Computed values

Calculations on ordered Sr$_{0.5}$Ca$_{0.5}$Cu$_{2}$O$_{3}$ (space group Pmm2) with DFT-PBEsol (remark: doubtful: the cell and its end members may not have kept one structure) yield a SrCu$_{2}$O$_{3}$–CaCu$_{2}$O$_{3}$ mixing energy (Pmmn endmembers as reference) of -0.859 meV atom⁻¹.